Computed values

When an In atom (bonded to 6 O; 3.27 Å from the defect) at an O vacancy holding two H (charge 0; as two H on metals; the missing O was bonded to 3 In and 1 Zn; nearest metals In at 1.8 Å, Zn at 2.0 Å, In at 2.2 Å, In at 2.6 Å and Ga at 3.5 Å) in amorphous InGaZnO$_4$ (a-InGaZnO$_4$) is calculated with r2SCAN meta-GGA (remark: not checked against measurements; a learned potential made the glass; includes a lasting rearrangement of the glass; with the core hole its sign may differ), the initial-state In 1s binding-energy shift (relative to its element's mean in the defect-free film) is -0.25 eV and the initial-state In 1s binding-energy shift (relative to the same atom without the defect) is -0.26 eV.